DFT results

1. orthorhombic LaInO3: r2SCAN+D3(BJ)-ATM (remark: doubtful: it includes the strain energy of another functional's geometry) formation enthalpy -2.84 eV/atom
2. LiCaBr3 (space group R3c): SevenNet-0 (machine-learned potential) formation enthalpy -1.94 eV/atom
3. Ag2BrICl2 (space group P1): HSE06+D3(BJ) (remark: doubtful: it includes the strain energy of another functional's geometry) formation enthalpy -0.37 eV/atom
4. SrGeSO6 (space group P312): SevenNet-l3i5+D3(BJ) (machine-learned potential) formation enthalpy -1.73 eV/atom